First-principles data

| Formula | Symmetry | Case | Method | Remark | Result |
|---|---|---|---|---|---|
| Hf3YN4(0001) slab | R-3m | - | GGA-PBEsol | - | work function 3.47 eV |
| Sc2Ni2Ge3 | Cmcm | - | r2SCAN meta-GGA | - | formation energy -0.72 eV/atom |
| Zr2Ge | I4/mcm | - | r2SCAN meta-GGA | - | formation energy -0.81 eV/atom |
| HfGe | Pnma | - | r2SCAN meta-GGA | - | volume 18.2 Å³/atom |
| Ca3NiSn3 | C2/m | wavelength: 633, thickness: 10 | r2SCAN, for the best-conducting or the mean polarisation | above a zero of ε1 at 1.33 eV that is too damped to count | energy of the lowest plasmon for the best-conducting or the mean polarisation 13.24 eV |
| chalcopyrite CuBSe2 | - | - | HSE06 hybrid DFT | - | calculated least direct gap 2.36 eV; calculated band gap with spin-orbit coupling 2.32 eV |
| Al3GaN4 | Pmn2_1 | - | a fit to the RPA's screening (on r2SCAN's bands) | - | inverse range of the screening 1.39 Å⁻¹ |
| TlErS2 | R-3m | - | PBEsol, with HSE06's band energies | - | acoustic phonons' share of the electrons' resistance, to the nearest 5% 15 %; momentum relaxation time of electrons 8 fs; electron mobility from full matrix elements, along the best axis 20 cm²/(V s); size of the Seebeck coefficient with 10¹⁸ electrons per cm³, by that model 530 μV/K; electrons' density-of-states mass on HSE06's bands 1.84 mₑ; electron mobility in the basal plane, where the crystal is tetragonal, trigonal or hexagonal 16 cm²/(V s) |
| Y4AsS2 | Cmcm | (023) surface | r2SCAN meta-GGA | - | work function 3.18 eV |
| PKU-5 (Al4B6O15) | - | - | r2SCAN0 | - | calculated least direct gap 9.16 eV; density 2.85 g/cm³; energy above competing phases -6 meV/atom |
| Co3Fe4 | R-3m | - | r2SCAN meta-GGA | - | formation energy -0.11 eV/atom |
| NaCl-type ScS | - | - | r2SCAN meta-GGA | - | magnetic moment 0.00 μB/atom |
| Al5Sr5Si | P-6m2 | - | r2SCAN meta-GGA | - | density 3.26 g/cm³; energy above competing phases 33 meV/atom; cohesive energy 3.19 eV/atom; states at Fermi level 0.36 per eV per atom |
| Nb4ZnLi2O12 | P1 | - | r2SCAN meta-GGA | - | magnetic moment 0.00 μB/atom |
| CoNb4Si(310) slab | P4/mcc | no spin | r2SCAN meta-GGA | - | work function 4.06 eV |
| Sb2SeCl(0001) slab | R-3m | - | r2SCAN+rVV10 | - | work function 4.51 eV |
| CsSb2S4 | P-1 | (10-1) surface | r2SCAN meta-GGA | - | ionization potential 4.36 eV |
| Ti10SrK2O22 | Cm | - | r2SCANh | - | calculated band gap 4.07 eV |
| BiZn2O6As | Pnma | - | r2SCAN+rVV10 | - | bulk modulus 113 GPa |
| Hf2La2O7 pyrochlore | - | gap: HSE06, wavelength: 589, thickness: 500 | r2SCAN with independent particles and HSE06's gap | - | spread of the onset of absorption between polarisations 0.00 eV; absorption coefficient at 589 nm 0.00 per μm; limiting solar efficiency of a film 500 nm thick 0.0 %; electronic permittivity by independent particles 4.00; Abbe number 45.5 |
| RuZrSi | P-62m | - | r2SCAN meta-GGA | - | bulk modulus 203 GPa |
| A15 AuZr3 | Pm-3n | - | r2SCAN meta-GGA | - | density 9.35 g/cm³; energy above competing phases -37 meV/atom; cohesive energy 5.50 eV/atom; states at Fermi level 0.92 per eV per atom |
| Sr4BiNTe | P4/nmm | temperature: 600, carriers: holes, doping: 19 | r2SCAN meta-GGA | - | mobility of holes at 600 K by AMSET along the second-best axis 7 cm²/(V s); share of polar phonons in the pure crystal's scattering of holes at 600 K 99 %; rate at which polar phonons scatter holes in the pure crystal at 600 K 332.2 per ps; mobility with 10¹⁹ holes per cm³ at 600 K by AMSET 5 cm²/(V s); conductivity with 10¹⁹ holes per cm³ at 600 K by AMSET 7 S/cm; peak power factor with holes at 600 K by AMSET along the best axis 5.7 μW/(cm K²) |
| YZn5 | P6/mmm | - | r2SCAN meta-GGA | - | density 6.96 g/cm³; energy above competing phases -7 meV/atom; states at Fermi level 0.29 per eV per atom |
| CrTiC2 | P6_3/mmc | - | r2SCAN meta-GGA | - | largest atomic moment 0.65 μB; magnetisation 0.00 T; size of the spin polarisation at Fermi level 0.00 %; lead of parallel spins over the best other order -7 meV per magnetic atom |
| Pd7Zr | P4/mmm | - | r2SCAN meta-GGA | - | volume 15.5 Å³/atom |
| Mg2BiO4(110) slab | Fd-3m | - | r2SCAN meta-GGA | - | surface energy 1.10 J/m2 |
| Bi2AsS2 | C2/m | - | r2SCAN+rVV10 | - | formation energy -0.30 eV/atom |
| Zr2NbSi2 | P4/mbm | (211) surface | r2SCAN meta-GGA | - | surface energy 2.17 J/m2 |
| SrNa2O2 | P-3m1 | - | r2SCAN meta-GGA | - | calculated least direct gap 3.40 eV |
| In2MgCu2S5 | Cm | - | TASK | - | calculated band gap 0.99 eV |
| Co6Fe5Si(100) slab | Immm | - | r2SCAN meta-GGA | - | work function 4.89 eV |